Computed values

an O vacancy near the interface of SiO2 on the polar faces of Al0.25Ga0.75N, 1.0 Å into the amorphous SiO2 from interface 1, the metal face, (0001), of Al0.25Ga0.75N against SiO2, at a site bonded to 1 Al + 1 Si by HISS (remark: one site in one model; shallow levels aren't counted; includes a wider rearrangement of the stack) => thermodynamically stable charge state for E_F at the Al0.25Ga0.75N valence band maximum 2 e, thermodynamically stable charge state at E_F = E_CBM in Al0.25Ga0.75N -2 e
an N dangling bond (backed by two Si and one Ga) near the interface of Si3N4 on the polar faces of Al0.25Ga0.75N, 1.4 Å into the amorphous Si3N4 from interface 1, the metal face, (0001), of Al0.25Ga0.75N against Si3N4 by r2SCAN (remark: one site in one model; shallow levels aren't counted; the carrier is trapped on other atoms nearby) => thermodynamically stable charge state for E_F at the Al0.25Ga0.75N valence band maximum 0.00 e, thermodynamically stable charge state at E_F = E_CBM in Al0.25Ga0.75N -1 e